According to DFT-PBEsol, the point defect Cr<sub>Mn</sub> (3-fold site) in Mn<sub>3</sub>ZnC<sub>2</sub> (P6<sub>3</sub>/mmc, no. 194) (1 out of 24) has a density of states within about 0.4 eV of the Fermi level of 0.605 states/eV per atom, a spin polarisation near the Fermi level of -8.64 %, a net spin moment of the cell of 41.77 μB and a largest spin moment on one atom of 1.912 μB.
According to DFT-r2SCAN, the point defect Sb<sub>Bi</sub> in Ti<sub>6</sub>ZnBi (P-6m2, no. 187) (1 out of 6) (remark: doubtful: the average over energy may be far from the value at the Fermi level itself, and can even change the other way) has a density of states within about 0.4 eV of the Fermi level of 1.083 states/eV per atom.
At the DFT-PBEsol level, Zr substituting for Hf (site 4 of 5) in MgHf12In3 (P4/mmm) (8.33% Zr) shows a density of states within about 0.4 eV of the Fermi level of 0.834 states/eV per atom.
According to DFT (LDA), the point defect P<sub>S</sub> (site 2 of 4) in ordered HfSSe<sub>0.5</sub>Te<sub>0.5</sub> (P1, no. 1) (1 out of 8) has a density of states within about 0.4 eV of the Fermi level of 0.230 states/eV per atom.
According to HSE12s, VNi6In (P4/mmm) (remark: doubtful: the average over energy may be far from the value at the Fermi level itself, and can even change the other way) has a density of states within about 0.4 eV of the Fermi level of 0.304 states/eV per atom.
At the r2SCAN+SOC level, CaPdAu (C2/m, no. 12) shows a density of states within about 0.4 eV of the Fermi level of 0.339 states/eV per atom.
At the r2SCAN+SOC level, W substituting for V in VRh3 (Pm-3m) (1 in 8) shows a density of states within about 0.4 eV of the Fermi level of 0.670 states/eV per atom.
At the DFT-PBEsol level, Zr2V3IrGa2 (Imm2) shows a density of states within about 0.4 eV of the Fermi level of 1.042 states/eV per atom, a spin polarisation near the Fermi level of 3.48 %, a largest spin moment on one atom of 0.874 μB and an energy of mixing from Zr5IrGa2 and V5IrGa2 in the I4/mmm structure of 119.5 meV/atom.